Calculated properties

HSE06 on r2SCAN geometries gives a Zn atom (neighbours O at 1.95, 2.01, 2.18 and 2.44 Å; H at 1.63 Å; nearest metal Zn at 2.65 Å; 1.63 Å from the defect) at interstitial H (charge -1; as H on metal; nearest metals Zn at 1.6 Å, Zn at 1.7 Å, In at 2.8 Å, Zn at 2.8 Å and Zn at 3.3 Å) in amorphous In-Zn-O with In:Zn = 1:2 (remark: such values missed their lab check; a learned potential made the glass; usually not the lowest form at this charge) a quadrupole coupling C_Q of ⁶⁷Zn of 30.3 MHz and a field-gradient asymmetry η of 0.68.
HSE06 on r2SCAN geometries predicts that a Zn atom (bonded to 4 O; 2.81 Å from the defect) at interstitial H (charge +1; as a hydroxyl; nearest metals Zn at 2.5 Å, Zn at 2.5 Å, Zn at 2.5 Å, Zn at 2.8 Å and Zn at 2.8 Å) in amorphous Ga-Zn-O with Ga:Zn = 1:2 (remark: such values missed their lab check; a learned potential made the glass) has a quadrupole coupling C_Q of ⁶⁷Zn of -21.9 MHz.
LAK on r2SCAN geometries predicts that a Zn atom (bonded to 4 O; 3.64 Å from the defect) at interstitial H (charge -1; as H on metal; nearest metals Ga at 1.5 Å, Zn at 2.1 Å, Ga at 2.7 Å, Zn at 2.9 Å and Ga at 3.1 Å) in amorphous Ga-Zn-O with Ga:Zn = 1:1 (remark: such values missed their lab check; a learned potential made the glass; usually not the lowest form at this charge) has a quadrupole coupling C_Q of ⁶⁷Zn of -20.1 MHz.
HSE06 on r2SCAN geometries gives a Zn atom (bonded to 4 O at 1.91 to 2.03 Å) (the 3rd highest in coupling of 3 such) in amorphous In-Zn-O with In:Zn = 1:5 (quenched sample no. 4, free of defects) (remark: such values missed their lab check; a learned potential made the glass) a quadrupole coupling C_Q of ⁶⁷Zn of -19.9 MHz.